First-principles data

HSE06 hybrid DFT run on InAl7N8 (Cm), Li on Al's site, an ordered alloy, on the 2a site with 4 N neighbours at a mean 1.91 Å finished: shortest Li–N bond length, q = 0 = 1.89 angstrom, off-center displacement of Li (charge state 0) = 0.24 angstrom, shortest Li–N bond length, q = -1 = 2.00 angstrom, off-center displacement of Li (charge state -1) = 0.20 angstrom, shortest Li–N bond length, q = -2 = 2.03 angstrom, off-center displacement of Li (charge state -2) = 0.01 angstrom